Computed values

RhO₂* → RhO* + O* on Rh(111) by rev-vdW-DF2 -> Rh-O separation at the saddle point for the dissociating bond 2.50 Å, absolute value of the transition-state imaginary frequency, frozen slab 131 cm-1, total net Bader charge of the adsorbed species in the TS geometry -1.14 e, ΔZPE‡ (forward) -0.02 eV
low-density non-crystalline InGaZnO₄ (mass density 5.53 g/cm³), O atom (bonded to 1 In and 3 Zn; to 2 In and 2 Zn without the defect; 2.81 Å from the defect) at an O vacancy (charge 0; the missing O was bonded to 3 In and 1 Ga; nearest metals In at 2.2 Å, Ga at 2.2 Å, In at 2.4 Å, In at 2.8 Å and In at 3.0 Å) by r²SCAN (remark: such values missed their lab check; a learned potential made the glass) -> ¹⁷O quadrupole coupling C_Q (eQV_zz/h) 3.33 MHz, quadrupolar asymmetry parameter ηQ 0.37
magnesium substituted on the hafnium site at the 180° domain wall on (010) in ferroelectric Pca2_1 HfO₂, with the tetragonal pattern reversed and the polar layers in register, which is locally Pbca, charge -2, defect at (0, 0, 0) of the non-polar parent's cell, one defect per 53 Å² of wall, wall moving with oxygen crossing the cation plane by r²SCAN+rVV10 (remark: not checked against measurements; uncorrected for its images' field, which can attract the wall) -> energy barrier for the domain wall to step through the defect in the easier direction 0.943 eV, migration barrier for the domain-wall step through the defect, harder direction 1.004 eV, overall energy barrier for the domain wall to pass the defect, easier direction 0.971 eV, maximum cumulative energy rise as the domain wall passes the defect, harder direction 1.004 eV
polar dissociation of an isolated GeCl₂(NH₃) molecule to GeCl(NH₃)⁺ and Cl⁻ by electron impact by B2GP-PLYP-D3(BJ)//ωB97X-D3(BJ) (remark: not checked against measurements) -> thermodynamic threshold energy at 0 K 6.87 eV
(2×1)-reconstructed Si₀.₅Ge₀.₅(100) with each dimer atom capped by a single H, Cl atom (bonded to Si of the surface) of reacted Cl2 (split into Cl (on Ge) and Cl (on Si)), coverage 0.82 per nm² by r²SCAN ΔSCF on r²SCAN+rVV10 geometries (remark: one random arrangement of the alloy; other products may be lower) -> Cl 2p3/2 core ionization energy (relative to the vacuum level of the surface with no adsorbate, calibrated using one experimental peak) 203.83 eV
α-cristobalite SiO₂(101) with 4.9 single Si-OH groups per nm², reaction O-AlMe2* + H2O → O-AlMe(OH)* + CH4 (co-reactant's ligand exchange; following O-H* + AlMe3 → O-AlMe2* + CH4; the grafted Al is bonded to one O and one OH of the surface), 1.63 nm² cell by transition-state theory on HSE06-D3(BJ)//r²SCAN+rVV10 (remark: r2SCAN+rVV10 missed its lab check on barriers) -> log10 r (r in s⁻¹ per free site), from the gas phase at 1 Torr and 200 °C 3.6, log10 r (r in s⁻¹ per free site), from the gas phase at 1 Torr and 300 °C 3.3, log10 r (r in s⁻¹ per free site), from the gas phase at 1 Torr and 400 °C 3.1, log10(k/s⁻¹) from the adsorbed state at 100 °C 2.0, log10(k/s⁻¹) from the adsorbed state at 200 °C 4.0, log10(k/s⁻¹) from the adsorbed state at 300 °C 5.2
an extra Al atom in hydrogenated amorphous silicon nitride (SiN:H) with 20% H, charge +2, Fermi level at mid-gap, mean over cells' lowest sites by r²SCAN (remark: not checked against measurements; the glass is a bond-switching model; charge or spin leaves the guest in some cells; the guest binds to a flaw of the glass in some cells) -> solution energy with bulk aluminum as the reference state 1.66 eV, solution energy with a gas-phase Al atom as reference -1.93 eV
the gas-phase dissociation MoCl2(PMe3) → MoCl(PMe3) + Cl by PBE0-D3(BJ)//ωB97X-D3(BJ) (remark: not checked against measurements) -> D_0 4.05 eV
the aqueous cleavage of the Si-Si bond of SiH2-SiH2 in the ring SiH2(SiH2)3 (a cluster model of amorphous silicon) by F⁻, 3 further explicit waters, etchant at 1 mol/L, associative path by ωB97M-V/C-PCM//B3LYP-D4 (remark: this method missed its lab check; the change with temperature is unreliable) -> log10 of the Eyring rate constant per bond (s⁻¹) at 80 °C and 1 M etchant 4.4
T-phase (P42/nmc) ZrO₂ (110) film with 6 layers of metal ions and vacuum on both sides, indexed on a 3.6 × 3.6 × 5.2 Å cell, at +3% biaxial strain, bare, held to its symmetry by one-shot HSE06 on r²SCAN+rVV10 orbitals and geometries (remark: not checked against measurements; keeps its phase only while its symmetry is held; the k-mesh can miss a band edge) -> electron affinity E_vac − EC (bulk EC, avg. of both faces) 2.86 eV
TiN(100) (clean surface), reaction RuCp2 → C10H9Ru* + H* (by C-H scission, on the surface's metal atoms; RuCp2 = bis(cyclopentadienyl)ruthenium) at a full inhibitor layer of pyridine (bound by pyridine → C5H4N* + ½ H2; 4.5 per nm²), 1.78 nm² cell, gas at 10 Pa by transition-state theory on optB88-vdW//r²SCAN+rVV10 (remark: not checked against measurements; from a constrained structure, not a true saddle; other bonds change too; with estimated vibrations) -> log k (base 10, k in s⁻¹) for the surface reaction from the adsorbed state at 250 °C -31.3
TiSi2 in Fddd, Ti on Si's site, with a the shortest axis and c the longest by RPBE + dilute-defect thermodynamics (remark: not checked against measurements) -> effective defect formation energy E_f,eff from the local Arrhenius slope of concentration at 300 °C, stoichiometric compound 2.31 eV, effective formation energy at 300 °C with 0.2 at.% excess Si 5.11 eV, effective formation energy at 300 °C with 0.2 at.% excess Ti 0.00 eV
monoclinic HfO₂(1̄11) hydroxylated to 2.3 bridged and 2.3 terminal OH groups/nm², N atom (bonded to 2 C and Hf; accepting an H bond from O) of intact adsorbed Hf(NEtMe)4, coverage 0.76 per nm² by r²SCAN+rVV10 -> smallest bond length d(N–C) 1.46 Å, maximum N–C bond length 1.47 Å, N–Hf bond length 2.17 Å, acceptor···H separation in the H bond accepted from O–H 1.92 Å, perpendicular height above the outermost heavy atom of the adsorbate-free substrate 1.5 Å
AlN(10-10), with one F on each top Al and one H on each top N, after replacing 6.5 N per nm² by 3 F each, removal of one surface atom as AlF3(g), 0.93 nm² cell by RPBE//r²SCAN+rVV10 (remark: not checked against measurements; a rebuilt layer, which a real surface needn't reach; an upper bound) -> minimum removal energy over the sites sampled, any ligands coming from the surface 2.07 eV
reaction 1/3 [MoF5]3(g) + 5 HCOOH(g) → Mo(s) + 5 CO2(g) + 5/2 H2(g) + 5 HF(g) by optB88-vdW//rev-vdW-DF2 (remark: this method missed its lab check, putting depositions too far uphill) -> reaction energy without zero-point or thermal corrections 1.67 eV, free energy change of the reaction at 200 °C, 1 bar of each gas -3.21 eV, free energy change of the reaction at 300 °C, 1 bar of each gas -4.08 eV, free energy change of the reaction at 400 °C, 1 bar of each gas -4.96 eV
neutral C atom interacting with a neutral Sr atom in vacuum, lowest electronic state found, classical scattering by the repulsive part of the potential, by centre-of-mass energy by scalar-relativistic Hartree-Fock (remark: not checked against measurements) -> transport cross-section σtr at E = 100 eV 2.57 Å², transport cross-section σtr at E = 300 eV 1.46 Å², transport cross-section σtr at E = 1000 eV 0.658 Å², transport cross-section σtr at E = 3000 eV 0.281 Å²
H-elimination step cyclo[CCHCHCHCHCH]* → cyclo[CCHCHCCHCH]* + H* on an W(110) slab by harmonic transition-state theory on optB88-vdW//rev-vdW-DF2 (remark: the same calculation in rev-vdW-DF2 missed its lab check on barriers) -> log10(k1/s⁻¹), forward step, T = 200 °C 3.1, log10(k1/s⁻¹), forward step, T = 300 °C 4.8, log10(k1/s⁻¹), forward step, T = 400 °C 6.0, log10 of the site-normalized backward rate constant in s⁻¹ at unit coverages, 300 °C 4.1
gas-phase abstraction Rh(acac)(cod) + H → Rh(CH3C(O)CHC(CH2)O)(cod) + H2, acac: acetylacetonate, cod: 1,5-cyclooctadiene by ωB97M-V//ωB97X-D3(BJ) -> transmission coefficient κ (Eckart tunneling, highest TS, 100 °C) 4.6, transmission coefficient κ (Eckart tunneling, highest TS, 200 °C) 2.5, transmission coefficient κ (Eckart tunneling, highest TS, 300 °C) 1.9, transmission coefficient κ (Eckart tunneling, highest TS, 400 °C) 1.6
splitting of adsorbed cyclo[CH(SiCl₂)CHCHCHCH] into surface-bound cyclopentadienyl and SiCl₂ on the silicon-terminated (210) face of TiSi (lattice constants b < c < a) by rev-vdW-DF2 (remark: the saddle has no imaginary mode on a rigid slab; the saddle is mainly another motion than the bond's breaking) -> Si-C separation at the saddle point for the dissociating bond 1.99 Å, total net Bader charge of the adsorbed species in the TS geometry -0.97 e, ΔZPE‡ (forward) -0.01 eV
gaseous Si(OMe), name: methoxosilicon by r²SCAN-D4//ωB97X-D3(BJ) (remark: not checked against measurements) -> first vertical ionization energy 6.90 eV, IP_ad 6.37 eV, E(neutral) − E(anion) with both at the neutral equilibrium geometry 0.49 eV, AEA 0.64 eV, vertical detachment energy of the anion 0.79 eV
EtCOOH adsorbed on bare Ru(0001), coverage 0.99 per nm², intact by r²SCAN+rVV10 -> adsorbate net charge from Bader analysis -0.04 e, ΔΦ -1.02 eV
the gas-phase reaction [GaH2(vinyl)]2 → 2 GaH2(vinyl) by a collision-limit estimate on PBE0-D3(BJ) (remark: not checked against measurements) -> log10 of the upper-bound first-order rate constant (s⁻¹) in the high-pressure limit at 200 °C 8.6, log10 of the upper-bound first-order rate constant (s⁻¹) in the high-pressure limit at 300 °C 10.5, log10 of the upper-bound first-order rate constant (s⁻¹) in the high-pressure limit at 400 °C 11.8
dissociation of surface-bound cyclo[CH₂CH₂CH₂CH₂CH₂] into cyclo[CH₂CH₂CH₂CH₂CH]* and H* on RuAl(100) terminated by Al by rev-vdW-DF2 (remark: not checked against measurements) -> reaction energy at infinite separation of the adsorbed species 0.03 eV
gas-phase DEA reaction CF₂I + e⁻ → CFI + F⁻ by r²SCAN-D4//ωB97X-D3(BJ) (remark: not checked against measurements) -> thermodynamic threshold energy at 0 K 1.07 eV
Mg-substituted wurtzite ZnO (66.7% cation-site substitution), (0001) film at -2% biaxial strain, one quasi-random Mg32Zn16O48 cell by r²SCAN+rVV10 (remark: not checked against measurements) -> cell parameter a 3.192 Å, lattice parameter c 5.218 Å
neutral F atom interacting with a neutral Ir atom in vacuum, lowest electronic state found, relative to the separate atoms by scalar-relativistic CCSD(T) (remark: not checked against measurements) -> interatomic potential at 0.2 Å 10766.7 eV, interatomic potential at 0.3 Å 4272.9 eV, interatomic potential at 0.35 Å 2844.1 eV, interatomic potential at 0.4 Å 1969.0 eV, interatomic potential at 0.45 Å 1405.2 eV, interatomic potential at 0.5 Å 1020.7 eV
the gas-phase dissociative ionization e⁻ + GaMe(NHtBu) → GaMe + NHtBu⁺ (rearranged) + 2 e⁻ by PBE0-D3(BJ)//ωB97X-D3(BJ) (remark: not checked against measurements) -> thermodynamic threshold energy at 0 K 6.81 eV
RhAl(110) slab with one S atom substituted at the Rh site 2.3 Å below its Al/Rh-terminated surface, S relaxes off the site by r²SCAN+rVV10 on rescaled rev-vdW-DF2 geometries (remark: the same calculation in rev-vdW-DF2 missed its lab check on pure metals) -> S_Rh defect formation energy with chemical potentials from gas-phase H₂S minus H₂ for S and the elemental solid for Rh 3.21 eV, energy of the impurity at this site relative to the same kind of site 4.3 Å deep (negative means more stable here) -0.97 eV
Zn-Nb co-doped wurtzite GaN with 8.33% Zn and 4.17% Nb on the cation sites, stress-free, one quasi-random Ga42Zn4Nb2N48 cell by LDA (remark: not checked against measurements) -> basal-plane static dielectric constant at fixed strain 10.48, κ33 (static, fixed strain) 11.69
gas-phase dissociative electron attachment e⁻ + IrCp(CO)(PF3) → IrCp(CO)⁻ + PF3 by r²SCAN-D4//ωB97X-D3(BJ) (remark: not checked against measurements) -> thermodynamic threshold energy at 0 K 1.39 eV
amorphous Ga-Zn-O with Ga:Zn = 1:5, Zn atom (bonded to 4 O; 2.68 Å from the defect) at an O vacancy (charge +2; the missing O was bonded to 4 Zn; nearest metals Zn at 2.4 Å, Zn at 2.5 Å, Zn at 2.5 Å, Zn at 2.7 Å and Zn at 3.6 Å) by LAK on r²SCAN geometries (remark: such values missed their lab check; a learned potential made the glass) -> zinc-67 quadrupolar coupling C_Q 37.3 MHz
gas-phase reaction GeMe3(CH2Ph) → GeMe3 + CH2Ph by a collision-limit estimate on CCSD(T)//PBE0-D3(BJ) (remark: not checked against measurements) -> log10 of the upper-bound first-order rate constant (s⁻¹) in the high-pressure limit at 200 °C -13.0, log10 of the upper-bound first-order rate constant (s⁻¹) in the high-pressure limit at 300 °C -7.3, log10 of the upper-bound first-order rate constant (s⁻¹) in the high-pressure limit at 400 °C -3.3